DFT results

At the LAK on r²SCAN geometries level, an H atom (neighbours Zn at 1.55 Å (which has 2 O); nearest O at 2.62 and 2.65 Å) at interstitial H (charge -1; as H on metal; nearest metals Zn at 1.6 Å, Ga at 2.4 Å, Ga at 2.6 Å, Zn at 3.3 Å and Zn at 3.4 Å) in InGaZnO4 (amorphous, quench rate = 270 K/ps) (remark: such values missed their lab check, which had only other elements; a learned potential made the glass; usually not the lowest form at this charge; includes a lasting rearrangement of the glass) shows a C_Q(²H) of 0.069 MHz and an asymmetry parameter of the nuclear quadrupole interaction of 0.13. At the HSE06 on r²SCAN geometries level, an H atom (of a hydroxyl; nearest O at 0.981 and 1.81 Å; its O has Zn at 2.01 Å (which has 5 O), In at 2.25 Å (4 O)) at interstitial H (charge -1; as a hydroxyl; nearest metals Zn at 2.4 Å, Zn at 2.4 Å, Zn at 2.6 Å, In at 2.9 Å and In at 3.0 Å) in amorphous InGaZnO_x (In/Ga/Zn molar ratio 2/1/2) (remark: such values missed their lab check, which had only other elements; a learned potential made the glass; it may ionize in a larger cell; metals trap two of the electrons, and in HSE06 such forms are almost never as stable as charge +1; includes a lasting rearrangement of the glass) shows a C_Q(²H) of 0.247 MHz and an asymmetry parameter of the nuclear quadrupole interaction of 0.08.